Simulation summary

Crystal, Space group, System, Method, Remark, Result
PtSn4-type IrSn₄, -, -, PBEsol, -, mean density of states in a window of roughly ±0.4 eV centred on E_F 0.368 states/eV per atom
Ta₃Ti₃WIr₅, Cmmm, periodic 2/2 multilayer, r2SCAN+SOC, -, mean density of states in a window of roughly ±0.4 eV centred on E_F 0.683 states/eV per atom
UCo₂Pt₂Sn, Imm2, periodic 1/1 multilayer, PBEsol, doubtful, average distance between Pt and its 6 nearest neighbours 2.571 Å
Pb₂CdSnSe₄, P2/m, -, MACE-MPA-0 (machine-learned potential), -, formation energy per atom -0.51 eV/atom
Cr₃Ge, Pm3̄n, -, LDA, -, mean density of states in a window of roughly ±0.4 eV centred on E_F 0.763 states/eV per atom
Mg₄RhNi₂Ag, R3̄m, -, PBEsol, -, formation energy per atom -0.20 eV/atom
Nb₂W₂C₃, C2/m, -, r²SCAN, -, mean density of states in a window of roughly ±0.4 eV centred on E_F 0.366 states/eV per atom
NiMoAs₂, P6₃/mmc, -, MACE-MPA-0 (machine-learned potential), -, B_0 170 GPa
ordered Rb₀.₅K₀.₅CuC₂, Pmmm, periodic 2/2 multilayer, r²SCAN, -, onset of the high-absorption region (α ≥ 10/μm) 2.400 eV; reflectivity at 589 nm 18.20 %; refractive index at 589 nm 2.487; extinction coefficient k at 589 nm 0.056; refractive index at 193 nm 1.503; extinction coefficient k at 193 nm 0.450
ordered Mo₁.₅W₁.₅Si, R32, periodic 1/1 multilayer, PET-OMat-S (machine-learned potential), -, arithmetic mean of the Voigt and Reuss shear moduli 147.9 GPa; Hill-averaged Young's modulus 374.0 GPa; highest phonon frequency at q = 0 for the cell used in the calculation 319.8 cm⁻¹; Hill-averaged Poisson ratio 0.264; polycrystalline P-wave velocity 6.096 km/s; transverse wave speed c_T in a polycrystalline solid 3.450 km/s
VCrN, P31m, periodic 1/1 multilayer, r²SCAN, -, crystallographic density D_x 6.540 g/cc; mean NN distance 1.931 Å; length of lattice vector a 4.819 Å; lattice constant c 4.430 Å; average distance between Cr and its 3 nearest neighbours 1.922 Å; average distance between V and its 3 nearest neighbours 1.981 Å
Mo₂FeCoIr₄, Pmmm, periodic 2/2 multilayer, PBEsol, -, volume 13.3 A^3/atom
Y2MoO2, I4/mmm, -, rMS-RPBEl, -, formation energy per atom -1.60 eV/atom
Mn₄FeCoGe₂, P4̄m2, periodic 2/2 multilayer, PBEsol, doubtful, mean density of states in a window of roughly ±0.4 eV centred on E_F 0.707 states/eV per atom; maximum site-projected spin moment 2.606 μB
Ti₂FeRh, Fm3̄m, -, PBEsol, -, volume 13.5 A^3/atom
Nb₆AlSb, F4₁32, periodic 2/2 multilayer, HSE06, doubtful: it includes the strain energy of another functional's geometry, formation energy per atom -0.33 eV/atom